HfPtS3Se (Cm) | r2SCAN+D3(BJ) | mean atomic volume 21.4 Å3/atom
LaLiBi2 (P4/nmm) | DFT-HSE06 | E_f -0.90 eV atom⁻¹
CsCuCdTe2 (Cmme) | AK13 (remark: doubtful) | effective mass of electrons 0.66 m0
SnGe9 (R3m) | MACE-MPA-0 (machine-learned potential) | polycrystalline shear modulus in the Voigt-Reuss-Hill approximation 35.20 GPa | polycrystalline Young's modulus (Hill) 90.17 GPa | elastic constant C11 120.2 GPa | elastic constant C12 44.60 GPa | elastic constant C13 39.19 GPa | elastic constant C33 130.9 GPa
Pd2Ag2Al (I4/mmm), +3% shear strain between [100] and [001] | DFT-r2SCAN | D(E) averaged from about 0.2 eV below to about 0.2 eV above EF 0.251 states/eV per atom | strain energy Es 2.595 meV atom⁻¹ | shearing stress (τ) 1.832 GPa
alpha-Sn, under +2.25% shear between [110] and [001] | DFT-PBEsol | D(E) averaged from about 0.2 eV below to about 0.2 eV above EF 0.074 states/eV per atom | strain energy Es 1.200 meV atom⁻¹ | shearing stress (τ) 0.545 GPa
Y6Ge2TeSe3 (C2) | DFT-PBEsol | theoretical band gap Eg 0.00 eV
Mg2ScNi3 (P4/mmm) | DFT (LDA) | D(E) averaged from about 0.2 eV below to about 0.2 eV above EF 0.582 states/eV per atom
Hf2TaAl (P4/mmm) | DFT-r2SCAN | mean atomic volume 19.3 Å3/atom
LaInSe2 (Pmn21) | DFT-PBEsol | hole eff. mass (directional harmonic avg.) 0.267 m0 | polycrystalline shear modulus in the Voigt-Reuss-Hill approximation 31.53 GPa | polycrystalline Young's modulus (Hill) 80.19 GPa | Poisson's ratio (Hill) 0.272 | longitudinal sound velocity vl (polycrystalline) 3.900 km/s
Ni2Cd3 (P-3m1) | HSE03 | D(E) averaged from about 0.2 eV below to about 0.2 eV above EF 0.411 states/eV per atom
MoAs (P63/mmc) | WC | mean atomic volume 16.2 Å3/atom